First-principles data

* Be + Pt system (two neutral atoms in free space), lowest electronic state found, relative to the separated-atom limit: scalar-relativistic MP2 (remark: not checked against measurements) interaction energy (0.15 Å apart) 9049.0 eV, interaction energy (0.2 Å apart) 4991.8 eV, interaction energy (0.25 Å apart) 3056.0 eV, interaction energy (0.3 Å apart) 2006.7 eV, interaction energy (0.35 Å apart) 1367.6 eV, interaction energy (0.4 Å apart) 954.0 eV
* P + Br system (two neutral atoms in free space), lowest electronic state found, relative to the separated-atom limit: scalar-relativistic r2SCAN (remark: not checked against measurements) interaction energy (0.5 Å apart) 1068.3 eV, interaction energy (0.6 Å apart) 598.1 eV, interaction energy (0.7 Å apart) 353.9 eV, interaction energy (0.8 Å apart) 224.0 eV, interaction energy (0.9 Å apart) 148.2 eV, interaction energy (1 Å apart) 99.53 eV